At the MS-PBEl level, FePt₆Zn [P4/mmm] shows a net magnetic moment μ of 0.53 μB per atom.
At the HSEsol level, V2GaC [P63/mmc] (+1.2% biaxial strain in the (10-10) plane) shows a density of electronic states g(E) within roughly 0.2 eV on either side of the Fermi level of 0.412 states/eV per atom, a strain energy per atom of 4.636 meV atom⁻¹ and an average in-plane stress (σxx + σyy)/2 (tensile > 0) of 5.249 GPa.